First-principles data

HSE06-D3//r2SCAN+rVV10 predicts that SiMe3(NMe2) adsorbed on fluorinated bixbyite Y2O3(111), with 3.1 bridging F per nm² (not dissociated, surface concentration 0.52E14 cm-2) (remark: not checked against measurements) has an adsorbate binding energy E_b (more negative = stronger binding) of -1.40 eV.
r2SCAN meta-GGA predicts that substitutional vanadium in Ag (remark: the same calculation in PBEsol missed its lab check) has a relaxation volume ΔV_rel of -0.8 Å3, a formation energy sensitivity to equibiaxial tensile strain in the (111) plane, ∂E_form/∂ε of 6 meV/% and a formation energy change per unit tensile strain under [100] uniaxial stress of 1 meV/%.
RPBE//rev-vdW-DF2 predicts that Ta(C₂H₅)Cl₄ on Al-terminated Al₃Ta(110) (remark: the same calculation in rev-vdW-DF2 missed its lab check) has a formation energy w.r.t. Ta(s) + CH₄(g) + HCl(g) + H₂(g) of -1.85 eV.
RPBE on rescaled r2SCAN geometries predicts that Cl trapped at a vacancy of Al in AlOs [Pm3̄m] (remark: not checked against measurements; the lone vacancy reconstructs, with one Os atom moved from its own site to a site of Al) has a log10 of the vacancy concentration per host atom required to trap 50% of the Cl at 100 °C of -59.5, a log10 of the vacancy concentration per host atom required to trap 50% of the Cl at 400 °C of -33.3 and a log10 of the vacancy concentration per host atom required to trap 50% of the Cl at 800 °C of -21.2.
HSE06 hybrid DFT predicts that Al,Sc-codoped m-ZrO₂ (P21/c), 6.25% Al and 6.25% Sc per cation site, compensating V_O on 3.12% of O sites (cell and ions relaxed to zero stress, single Zr₂₈Al₂Sc₂O₆₂ SQS cell) (remark: not checked against measurements) has a smallest of the three pseudocubic lattice parameters of 5.151 Å, an intermediate edge length of the pseudocubic cell of 5.158 Å and a longest edge of the pseudocubic cell of 5.292 Å.
non-spin-polarized r2SCAN+rVV10//rev-vdW-DF2 predicts that the elementary step SiHF₃* + * → SiHF₂* + F* on Mo(111) (remark: the same calculation in rev-vdW-DF2 missed its lab check; these minima needn't be the lowest) has a ΔE‡_fwd relative to the local minimum adjoining the TS on the reactant side of 0.099 eV and an activation energy for the back reaction from the local minimum just after the saddle point of 1.338 eV.
ωB97X-D3(BJ) gives gaseous n-C3F7⁺ (singlet, cation of: heptafluoropropyl radical) a minimum C-F bond length of 1.236 Å, a max. C-F bond distance of 1.330 Å, a shortest distance between two bonded carbon atoms of 1.569 Å and a bond length r_max(C–C) of 1.576 Å.
r2SCAN meta-GGA gives layered hexagonal GaN alloyed with Gd (4.17% of the cation sublattice), flat layers imposed (cell and ions relaxed to zero stress, single Ga₄₆Gd₂N₄₈ SQS cell) (remark: not checked against measurements) a lattice parameter a of 3.334 Å and a unit-cell parameter c of 4.764 Å.
RPBE on rescaled r2SCAN geometries predicts that a free-standing 0.7 nm thick (10-10) film of Ru [P6₃/mmc] (atomic layers: 6, termination: Ru on both faces, cut 0.78 Å above the adjacent layer, top-face adsorbate: ordered O, 8.7 at./nm²) (remark: functionals differ widely on its moments) has a DOS at E_F per conductor atom of 1.50 states/(eV atom).
HSE06 on r2SCAN+rVV10 geometries predicts that wurtzite GaN doped with 16.7% Yb on the cation sites (zero external stress, single Ga₄₀Yb₈N₄₈ SQS cell, lowest-lying free (unconstrained) switching path found, 48-f.u. cell) (remark: not checked against measurements) has a ferroelectric switching barrier of 88.6 meV per formula unit.
r2SCAN+rVV10 predicts that the reaction SiH2Cl2 → SiH2Cl* + Cl* (dissociative adsorption) on adsorbate-free amorphous InGaZnO₄ (cell area 1.16 nm²) (remark: one patch of a glass that a learned potential made) has an ε_HOMO of the starting slab relative to the vacuum level of -7.24 eV, a lowest unoccupied eigenvalue of the slab prior to the step (E_vac = 0) of -5.32 eV and a change in the cell's outward dipole (with the products adsorbed, from the surface before the step) of 0.03 e Å.
ωB97X-D3(BJ) predicts that gaseous GaMe(PH3)⁻ (doublet, anion of: methyl(phosphine)gallium) (remark: a structure keeps a stray imaginary mode; more diffuse functions might bind the anion more; the ion is at best metastable) has a zero-point vibrational energy of 1.596 eV.
r2SCAN on r2SCAN+rVV10 geometries predicts that one triplet O2 molecule in amorphous C₉₆H₅₄ (a-C:H, [H] = 36 at.%) (one simulation cell's bottleneck, ring of 21 C atoms, centered 1.44 Å from the closest atom of the pristine glass, closest contact O···H = 1.94 Å) (remark: not checked against measurements; the glass is a bond-switching model; the search can miss sites where the gas takes an electron or reacts; another electronic state may be lower) has a percolation barrier for diffusion through the glass, measured from the deepest site of 1.34 eV.
r2SCAN+rVV10 gives anatase-type TiO₂ with Ti-site co-doping by 1 Mg and 2 Ta per 16 formula units (lowest-energy configuration in the search, zero-stress geometry, symmetry P4̄m2, a ≤ b along the parent anatase axes) (remark: this method missed its lab check) a soft phonon frequency for polarization along a of 250 cm-1, a soft-mode frequency along the b axis of 250 cm-1, a polar soft-mode frequency ω_SM along c of 325 cm-1, a ratio of the soft-mode dielectric strength to the ionic permittivity along a of 0.46, a soft-mode dielectric strength normalised to the sum over all polar phonons (E ∥ b) of 0.46 and a soft-mode share of the c-axis lattice permittivity of 0.52.
HSE06 on r2SCAN geometries gives R3m-phase InGaZnO₄ doped on the In site at Sn/(Sn + In) = 25 at.% (3.1×10²¹ Sn atoms/cm³) (crystalline, Ga and Zn in distinct layers, ordered neutral dopants, lattice constants fixed at pristine r2SCAN values, SOC neglected) (remark: this method missed its lab check) a Burstein–Moss shift of the undoped host at the same electron concentration in the rigid-band approximation of 2.012 eV, an electron optical mass (pristine host, rigid-band model, same carrier concentration) of 0.637 m_0 and an unscreened plasmon energy of the undoped host at matched electron density in the rigid-band approximation (RBA) of 2.58 eV.
r2SCAN + one-dimensional multiphonon theory with HSE06 coupling predicts that the point defect Cᵢ in β-N₄Si₃ (net spin moment: 1 μB for charge +1, 2 μB for charge 0, metastable defect configuration for charge 0) (remark: from an extrapolated curve; near or past the s-wave limit, so it only shows fast capture; such values missed their lab check badly, and real capture can be far faster) has an electron capture cross section by direct multiphonon emission at 300 K for the defect in charge state +1 of 6.9e-13 cm².